With ωB97M-V/SMD//B3LYP-D4 with 12 explicit outer waters, we obtain for aqueous [Zr(C2H5O7P2)(OH)(H2O)4] (dodecahedral, singlet, ligand bound by 3 phosphoryl O, protonated at alcohol O and phosphoryl O; ligand, in any protonation state: 1-hydroxyethane-1,1-diphosphonate) a total IAO charge on the outer water molecules of 0.04 e.
Calculations on the Pb(C2H4O7P2)(H2O)²⁻ ion in water solution (pyramidal, with the ion at the apex, singlet, ligand bound by 3 phosphoryl O, protonated at alcohol O; ligand, in any protonation state: 1-hydroxyethane-1,1-diphosphonate) with ωB97M-V/SMD//B3LYP-D4 with 12 explicit outer waters yield a total IAO charge on the outer water molecules of -0.67 e.
Calculations on the aqueous [In(H2P2O7)(H2O)5]⁺ ion (octahedral, singlet, ligand bound by 1 phosphoryl O, protonated at phosphoryl O ×2; ligand, in any protonation state: pyrophosphate) with ωB97M-V/SMD//B3LYP-D4 with 12 explicit outer waters yield a total IAO charge on the outer water molecules of 0.48 e.
With ωB97M-V/SMD//B3LYP-D4 with 12 explicit outer waters, we obtain for [ZnF3(H2O)2]- in aqueous media (trigonal bipyramidal, singlet) a total IAO charge on the outer water molecules of -0.26 e.